P4 Ru6 Y1 (No. 187), neutral antisite P on the Ru sublattice (PRu) (11-fold site), calculated in a cell of 33 atoms | HSE12s | density of states within about 0.4 eV of the Fermi energy: 0.258 states/eV per atom
In14 Ni3 Pd3 (No. 160), Co atom occupying a Ni lattice site (CoNi), 1 out of 6 | r²SCAN | density of states within about 0.4 eV of the Fermi energy: 0.304 states/eV per atom
Al1 Mg4 Sn1 (No. 123), Hg atom occupying an Al lattice site (HgAl), 1 out of 4 | HSE | density of states within about 0.4 eV of the Fermi energy: 0.269 states/eV per atom
NbWMo2Te8 (P-6m2), I substituting for Te (site 4 of 4), 1 in 32 | r²SCAN+rVV10 (remark: doubtful: the cells may differ in a second way, such as a distortion that only some of them made, so their differences needn't come from the stated change) | density of states within about 0.4 eV of the Fermi energy: 0.311 states/eV per atom
Mo1 Si4 Ti1 (No. 12) | GGA-PBEsol | density of states within about 0.4 eV of the Fermi energy: 0.487 states/eV per atom
Cu15In4 (P4/mmm), Pd substituting for Cu (site 4 of 6), 6.67% Pd | LDA | density of states within about 0.4 eV of the Fermi energy: 0.292 states/eV per atom
Ag4GeSb3Te8 (R-3m) | LDA | density of states within about 0.4 eV of the Fermi energy: 0.330 states/eV per atom | polycrystalline shear modulus in the Voigt-Reuss-Hill approximation: 26.88 GPa | aggregate Young's modulus Y (VRH): 71.06 GPa | c<sub>11</sub>: 103.5 GPa | c<sub>12</sub>: 42.60 GPa | c<sub>13</sub>: 55.28 GPa
C3 O1 Sc8 Se3 (No. 166) | LDA | density of states within about 0.4 eV of the Fermi energy: 0.419 states/eV per atom
Hf6 In1 N1 (No. 148), neutral He in an interstitial position (He<sub>i</sub>), calculated in a cell of 32 atoms | OFR2 | density of states within about 0.4 eV of the Fermi energy: 0.741 states/eV per atom
Ni3 Se4 V1 (No. 215), Ta atom occupying a vanadium lattice site (Ta<sub>V</sub>), 1 out of 4 | r²SCAN+rVV10 | density of states within about 0.4 eV of the Fermi energy: 0.838 states/eV per atom
Co1 Fe1 Ni10 (No. 12) | r²SCAN (remark: doubtful: two programs disagree under PBEsol) | density of states within about 0.4 eV of the Fermi energy: 0.953 states/eV per atom | near-E<sub>F</sub> spin polarization: -71.34 % | largest atomic spin magnetic moment: 3.123 μB | ΔH<sub>mix</sub> relative to CoNi<sub>5</sub> (Cmmm) and FeNi<sub>5</sub> (Cmmm): 0.435 meV/atom
Se3 Te5 Zr4 (No. 6) | LDA | density of states within about 0.4 eV of the Fermi energy: 0.286 states/eV per atom
Mn4 Nb1 Zr1 (No. 164) | r²SCAN (remark: doubtful: the cells may be in different spin or electronic states, so their differences needn't come from the stated change) | density of states within about 0.4 eV of the Fermi energy: 0.855 states/eV per atom | polycrystalline shear modulus in the Voigt-Reuss-Hill approximation: 92.62 GPa | aggregate Young's modulus Y (VRH): 206.0 GPa | c<sub>11</sub>: 226.9 GPa | c<sub>12</sub>: 11.66 GPa | c<sub>13</sub>: 28.30 GPa
Ta2CoNi5Al4 (I4/mmm) | LDA | density of states within about 0.4 eV of the Fermi energy: 0.681 states/eV per atom
B2 Co1 Ni1 (No. 6) | GGA-PBEsol | density of states within about 0.4 eV of the Fermi energy: 0.475 states/eV per atom | ΔH<sub>mix</sub> relative to NiB (Cmcm) and CoB (Cmcm): 5.491 meV/atom
Ca2 Cu3 Zn1 (No. 69), neutral antisite Zn on the Cu sublattice (ZnCu) (site 1 of 2), calculated in a cell of 36 atoms | r²SCAN | density of states within about 0.4 eV of the Fermi energy: 0.442 states/eV per atom